Calculated properties

According to r²SCAN, a Σ13(510) grain boundary in copper with sulfur replacing the host atom at the compressed site has an excess volume V<sub>ex</sub> of 0.708 angstrom and a resistance-area product of 0.441 fΩ m².
According to r²SCAN, a Σ5(310) molybdenum grain boundary with co-segregated interstitial chlorine (site 1) and interstitial sulfur (site 2) has an excess volume V<sub>ex</sub> of 2.38 angstrom and a resistance-area product of 5.188 fΩ m².
At the r²SCAN level, a (10-13) grain boundary in Ru, second form, with C in hole 2 shows an excess volume V<sub>ex</sub> of 0.332 angstrom and a resistance-area product of 0.83 fΩ m².
At the r²SCAN level, the Cu Σ19(331) GB with a loose-site vacancy shows an excess volume V<sub>ex</sub> of 0.274 angstrom and a resistance-area product of 0.207 fΩ m².
At the r²SCAN level, a (11-23) grain boundary in Ru with C in hole 1 and S in hole 2 and its roomy atom taken out and C for its tight atom shows an excess volume V<sub>ex</sub> of 1.43 angstrom and a resistance-area product of 1.087 fΩ m².
According to r²SCAN, a Σ19(331) grain boundary in Rh with O in hole 1 has an excess volume V<sub>ex</sub> of 0.641 angstrom and a resistance-area product of 0.614 fΩ m².